Simulation summary

ZnCd2MgTe4 [R3m] was studied in OFR2 (remark: doubtful: it includes the strain energy of another functional's geometry), where its formation energy from the elements equals -0.58 eV/atom. Sr2RhCoSi2 [P-4m2] was studied in SevenNet-l3i5 (machine-learned potential), where its formation energy from the elements equals -0.65 eV/atom. Within RPA@r²SCAN, GaBPAs [R3m] is found to have a formation energy from the elements of -0.06 eV/atom. BaFeTeO6 [P312] was studied in DFT (PBEsol), where its formation energy from the elements equals -1.74 eV/atom. Within DFT (PBEsol), RuMn5Pt6 [C2/m] (remark: not the ground state) is found to have a formation energy from the elements of -0.11 eV/atom. Within DFT-LDA, ZnWSe4 [C2/c] (remark: doubtful: it includes the strain energy of another functional's geometry) is found to have a formation energy from the elements of -0.12 eV/atom. Mg5HgSe4Te2 [P3m1] was studied in r2SCAN meta-GGA, where its formation energy from the elements equals -1.12 eV/atom. Within DFT (PBEsol), Tl2BiO5 [C2/c] is found to have a formation energy from the elements of -0.83 eV/atom. W2Si3C5 [Imm2] was studied in DFT-LDA, where its formation energy from the elements equals 0.37 eV/atom. Within GAM, MgPd2O3 [C2/m] (remark: doubtful: it includes the strain energy of another functional's geometry) is found to have a formation energy from the elements of -0.70 eV/atom. Within r²SCAN+D3(BJ), Al2ScB5N8 [P3m1] is found to have a formation energy from the elements of -0.51 eV/atom. Sn3TiS6Se2 [R-3m] was studied in PET-OMAD-S (machine-learned potential), where its formation energy from the elements equals -0.60 eV/atom. Within HSE06 hybrid DFT, BaFeNiP2 [F222] (remark: doubtful: the cell isn't fully relaxed) is found to have a formation energy from the elements of -0.81 eV/atom. Within DFT-LDA, In4Fe [Im-3m] is found to have a formation energy from the elements of 0.00 eV/atom. NbTaCr2C4 [Imma] (ordered, space group Imma, 62% unlike pairs) was studied in HSE06 hybrid DFT (remark: not the ground state; doubtful: it includes the strain energy of another functional's geometry), where its formation energy from the elements equals -0.24 eV/atom. Within BLYP, Bi2CdSr2 [Cmc21] (remark: doubtful: it includes the strain energy of another functional's geometry) is found to have a formation energy from the elements of -0.76 eV/atom.